Calculations on perovskite-phase BaZrO₃ (pseudomorphic (111) layer, equibiaxial strain +2%, crystal symmetry R3̄c) with PBEsol (remark: not checked against measurements) yield an elastic strain energy relative to the stress-free state of 50.9 meV per formula unit and an average in-plane stress σ_avg (> 0 for tension) of 5.7 GPa. Calculations on the gas-phase abstraction Ni(acac)2 + CH3 → Ni(CH3C(O)CHC(CH2)O)(acac) + CH4 (acac: acetylacetonate) with ωB97M-V//ωB97X-D3(BJ) (remark: this method missed its lab check on transition metals' reaction enthalpies; a ground state's spin is unsure) yield a reaction enthalpy ΔH_r (298 K) of -44.8 kJ/mol, a reaction Gibbs free energy (T = 100 °C, p = 1 bar) of -41.4 kJ/mol, a reaction Gibbs free energy (T = 200 °C, p = 1 bar) of -40.6 kJ/mol, a reaction Gibbs free energy (T = 300 °C, p = 1 bar) of -39.6 kJ/mol and a reaction Gibbs free energy (T = 400 °C, p = 1 bar) of -38.7 kJ/mol. With PBEsol on r2SCAN geometries, we obtain for Rh substituted at the W position in non-crystalline W₅₀Si₂₀N₃₀ (avg. over sites) (remark: not checked against measurements; a learned potential made the glass; sites were chosen for an easy hop of the host's atom) a defect-pair binding energy with a neighbouring V_W (positive: attractive, negative: repulsive) of 0.32 eV and a vacancy-hop activation energy relative to W self-diffusion (migration barrier difference minus binding energy) of -1.04 eV. Calculations on RhCl(CO)₂* + AlH₃* -> AlH₃Cl* + Rh(CO)₂* on Al/Rh-terminated RhAl (110) with optB88-vdW//rev-vdW-DF2 (remark: this method puts whole depositions too far uphill) yield a Δ_rE for separately adsorbed species of -1.02 eV. Calculations on the reaction Zr(hfac)* + F* + Hhfac(g) → Zr(hfac)2* + HF(g) at a top Zr atom (originally bonded to 6 F) on β-ZrF₄ (1̄11) facet (surface area of 1.80 nm² per cell) with rev-vdW-DF2//r2SCAN+rVV10 (remark: not checked against measurements) yield a ΔE of ligand uptake of 0.18 eV. With PBE0-D3(BJ)//ωB97X-D3(BJ), we obtain for the dipolar dissociation (DD) channel e⁻ + SiHF₂ → F⁻ + [SiHF]⁺ + e⁻ (gas phase) (remark: not checked against measurements) a 0 K thermochemical limit for the reaction of 11.33 eV. Calculations on interstitial O in W (Pm-3n) (under 1 bar each of H2O and H2, if no compound forms) with r2SCAN+rVV10 on rescaled r2SCAN geometries (remark: the same calculation in r2SCAN missed its lab check on heats of solution) yield a log₁₀ solubility of O (O/host atomic ratio) at 100 °C of -27.2, a log₁₀ solubility of O (O/host atomic ratio) at 400 °C of -16.2 and a log₁₀ solubility of O (O/host atomic ratio) at 800 °C of -10.9. With transition-state theory on rev-vdW-DF2//r2SCAN+rVV10 (no better than guessing on published processes), we obtain for the initial uptake of HfCl4 after the inhibitor ethanol (100 Pa; a layer with a one-molecule gap in each cell wherever it stays) on Co(0001) (clean) vs. a-SiO₂ (4.1 OH nm⁻²) (precursor partial pressure 10 Pa) (remark: this method missed its lab check on sticking probabilities; first steps on ideal surfaces, not a film's selectivity; one patch of a glass that a learned potential made; the slab has a lower form; this approach missed its lab check on selectivity; uptake on Co(0001) is rough) a log10(R_Co(0001)/R_SiO₂) for uptake at 250 °C of -5.8. With RPBE on rescaled rev-vdW-DF2 geometries, we obtain for Mo in place of one Nb atom in the top plane of the Nb(110) surface (remark: the same calculation in rev-vdW-DF2 missed its lab check on pure metals) a substitution energy of Mo for Nb relative to bulk Mo and bulk Nb of 0.08 eV and a ΔE_seg (this site minus the equivalent site at 4.6 Å depth) of 0.34 eV. Calculations on Lu/Ta co-substituted Hf₀.₅Zr₀.₅O₂ (monoclinic, P21/c) with cation fractions of 12.5% and 12.5%, respectively (zero stress, one Hf₁₂Zr₁₂Lu₄Ta₄O₆₄ special quasirandom structure (SQS)) with r2SCAN+rVV10 yield a mean Bader net atomic charge on lutetium of 2.21 e, a mean Bader net atomic charge on hafnium of 2.72 e, a mean Bader net atomic charge on zirconium of 2.68 e, a mean Bader net atomic charge on tantalum of 3.03 e and a mean Bader net atomic charge on oxygen of -1.34 e. Calculations on the reaction O-H* + Ir(EtCp)(cod) → O-Ir(cod)* + EtCpH (first ligand exchange; cod = 1,5-cyclooctadiene) on low-cristobalite SiO₂(101) with 4.9 single silanol groups per square nanometre (A = 1.63 nm² per surface cell) with RPBE//r2SCAN+rVV10 (remark: not checked against measurements) yield a reactant adsorption energy (negative if bound) of 0.38 eV, a ΔE_rxn from the separated reactants to the separated products of 1.53 eV, an energy change from the separated reactants to the separated products, at the energetically preferred site found of 1.08 eV, a reaction energy ΔE, separated reactants → adsorbed products (before desorption) of 1.48 eV and a desorption energy E_des (gaseous product) of 0.05 eV. Calculations on an Ag interstitial defect (Agᵢ) in beta-MoSi₂ (P6₂22, no. 180) with DD-RSH-CAM (remark: a charge may not be stable; a lower state may be missing; a further charge may be stable; this method missed its lab check) yield a highest thermodynamically stable charge state of 1 e and a lowest thermodynamically stable charge state of -1 e. With LAK + Boltzmann transport with a constant mean free path, we obtain for LaGaBi2 (P6/mmm) (r2SCAN structure) (remark: the same calculation in r2SCAN missed its lab check; without dispersion, so weakly bound layers or chains may lie too far apart; so anisotropic that a polycrystal's value can lie far from the mean) a 295 K Hall concentration (unsigned, from the mean Hall coefficient) of 0.694 ×10²² cm⁻³ and a Hall-effect mobility at 295 K per nm of carrier mean free path of 2.80 cm²/Vs. With r2SCAN+rVV10, we obtain for the etch reaction LaCl3(s) + Hhfac(g) → LaCl2(hfac)(g) + HCl(g) of bulk LaCl₃ crystal (P63/m) an overall ΔE per removed atom of 2.93 eV. With PBE0-D3(BJ)//ωB97X-D3(BJ), we obtain for the gas-phase dissociative electron attachment e⁻ + GeH3(vinyl) → GeH3⁻ + C2H3 (remark: not checked against measurements) a 0 K thermochemical limit for the reaction of 1.97 eV. Calculations on a N atom occupying an O lattice site (N_{O}) in cubic In₂O₃ (defect charge +3, 2S = 2, N in a relaxed off-centre position, n_def = 1×10²⁰ cm⁻³, BTE-RTA at 300 K, phonon-carrier scattering not included) with r2SCAN + T-matrix and Boltzmann transport (remark: this method missed its lab check on dopants that give free carriers; the defect's scattering is probably a little low; leaves out scattering by the defect's spin or reorientation; rough, as an atom is too loosely held to be harmonic) yield a frequency below which phonons contribute 50% of κ_L of 1.3 THz and a phonon mean free path at 50% cumulative thermal conductivity of 93 nm.